When a (0001)-oriented surface of phenacite-type Ge3N4 (d_slab = 7.7 Å) is calculated with LAK (remark: doubtful: it includes the strain energy of another functional's geometry), the E_surf is 2.27 J/m^2. When a (11-20)-oriented surface of rhombohedral ordered AlP0.75Sb0.25 (R3m) (d_slab = 8.0 Å) is calculated with r²SCAN (remark: doubtful: it includes the strain energy of another functional's geometry), the E_surf is 0.78 J/m^2. When a (010)-oriented surface of orthorhombic CoNiGeSi (Pmn2_1) (d_slab = 10.7 Å) is calculated with GGA-PBEsol (remark: doubtful: it includes the strain energy of another functional's geometry), the E_surf is 2.40 J/m^2. When a (001)-oriented surface of rocksalt YN (d_slab = 9.8 Å) is calculated with GGA-PBE, the E_surf is 0.99 J/m^2. We ran LDA on the (101) surface of Cu2TlTe2 (I4/mmm) (11.7 Å film) (remark: doubtful: it includes the strain energy of another functional's geometry) and found that its E_surf is 0.37 J/m^2. When a (010)-oriented surface of orthorhombic HfSiO4 (Cmmm) (d_slab = 6.5 Å) is calculated with revPBE (remark: doubtful: it includes the strain energy of another functional's geometry), the E_surf is 0.72 J/m^2. We ran LDA on a (11-20)-oriented surface of trigonal ordered Ga0.5Al0.5P (P3m1) (d_slab = 9.7 Å) (remark: doubtful: it includes the strain energy of another functional's geometry) and found that its E_surf is 0.93 J/m^2. When the (001) surface of scheelite-type SrMoO4 (I41/a) (9.1 Å film) is calculated with LDA (remark: doubtful: it includes the strain energy of another functional's geometry), the E_surf is 0.70 J/m^2.